DFT results

SbAs (#160)
functional: PET-OMat-S (machine-learned potential)
remark: doubtful: the cell and its end members may not have kept one structure
enthalpy of mixing ΔH_mix with respect to pure R-3m antimony and R-3m arsenic: -12.31 meV atom⁻¹